Computed values

[r²SCAN shifted to the HSE06 gap] KPN2 (I-42d): refractive index at 589 nm (across c) = 2.00, refractive index at 589 nm (along c) = 1.97
[r²SCAN shifted to the HSE06 gap] Sr2GaO3Cl (P4/nmm): refractive index at 589 nm (across c) = 1.88, refractive index at 589 nm (along c) = 1.87
[r²SCAN+rVV10 shifted to the HSE06 gap] NH4CaBr3 (Pnma): refractive index at 589 nm (along a) = 1.78, refractive index at 589 nm (along b) = 1.79, refractive index at 589 nm (along c) = 1.79
[r²SCAN+rVV10 shifted to the HSE06 gap] Rb2PuI2Cl4 (C2/m): refractive index at 589 nm (along b) = 1.94, refractive index at 589 nm (at 17° from c) = 1.96, refractive index at 589 nm (at 51° from a) = 2.26
[r²SCAN+rVV10 shifted to the HSE06 gap] C16H16N2 (Cc): refractive index at 589 nm (along b) = 1.75, refractive index at 589 nm (at 14° from c) = 1.85, refractive index at 589 nm (at 55° from a) = 2.00
[r²SCAN+U shifted to the HSE06 gap] CuMnV4O12 (C2): refractive index at 589 nm (along b) = 0.68, refractive index at 589 nm (at 3° from c) = 1.86, refractive index at 589 nm (nearly perpendicular to the bc plane) = 2.20
[r²SCAN+rVV10 shifted to the HSE06 gap] Fr3AuS2 (R-3c): refractive index at 589 nm (across c) = 2.01, refractive index at 589 nm (along c) = 2.27
[r²SCAN+rVV10 shifted to the HSE06 gap] Cs4TeS (P4/mmm): refractive index at 589 nm (across c) = 2.00, refractive index at 589 nm (along c) = 2.02
[r²SCAN+rVV10 shifted to the HSE06 gap] UHBr2 (R3m): refractive index at 589 nm (across c) = 2.50, refractive index at 589 nm (along c) = 2.16
[r²SCAN shifted to the HSE06 gap] NdSF (P4/nmm): refractive index at 589 nm (across c) = 2.49, refractive index at 589 nm (along c) = 2.27 [expt.: refractive index 2.04 (at 589 nm, middle principal value)]
[r²SCAN+rVV10 shifted to the HSE06 gap] C5H9EuN2O8 (C2221): refractive index at 589 nm (along a) = 1.59, refractive index at 589 nm (along b) = 1.61, refractive index at 589 nm (along c) = 1.55
[r²SCAN+rVV10 shifted to the HSE06 gap] C14H18N2O4S (P-1): refractive index at 589 nm (at 51° from c) = 1.66, refractive index at 589 nm (at 34° from b) = 1.76, refractive index at 589 nm (at 46° from c) = 1.93
[r²SCAN+rVV10 shifted to the HSE06 gap] Fr3K2H5 (C2/m): refractive index at 589 nm (at 59° from a) = 1.82, refractive index at 589 nm (along b) = 1.83, refractive index at 589 nm (at 29° from c) = 1.83
[r²SCAN shifted to the HSE06 gap] Pb2MgNpO8 (Cmmm): refractive index at 589 nm (along a) = 2.17, refractive index at 589 nm (along b) = 2.18, refractive index at 589 nm (along c) = 2.34
[r²SCAN+rVV10 shifted to the HSE06 gap] BaCeCuTeS2 (Cmcm): refractive index at 589 nm (along a) = 2.58, refractive index at 589 nm (along b) = 2.45, refractive index at 589 nm (along c) = 2.57
[r²SCAN shifted to the HSE06 gap] AgInMoO5 (C2/c): refractive index at 589 nm (perpendicular to the bc plane) = 2.05, refractive index at 589 nm (along c) = 2.11, refractive index at 589 nm (along b) = 2.16